Simulation summary

Within r2SCAN+rVV10, (NH4)4P2O7 (space group C2/c, No. 15) is found to have a hole mass (along b) of 10 m_e and a hole mass (along a) of 21 m_e.
Within r2SCAN meta-GGA, Ta8W2Mo (space group C2/m, No. 12) is found to have a nearest neighbours (Ta–W) of 2.71 Å and a nearest neighbours (Ta–Mo) of 2.74 Å.